DFT results

compound; case; theory; remark; stable defect charge from VBM to CBM of amorphous InGaZn4O7 [e]
extra In atom at an interstitial site near the amorphous HfO2/amorphous InGaZn4O7 interface; 4.4 Å into the amorphous InGaZn4O7 from interface 1, bonded to 5 O at charge +3; TASK; "one site in one model; shallow levels aren't counted; includes a wider rearrangement of the stack; the defect moves or rebonds away from this site"; 3
interstitial Zn near the interface of amorphous Al2O3 on amorphous InGaZn4O7; 1.9 Å into the amorphous InGaZn4O7 from interface 1, bonded to 4 O at charge +2; HSE06; "one site in one model; shallow levels aren't counted; includes a wider rearrangement of the stack; the defect moves or rebonds away from this site"; 2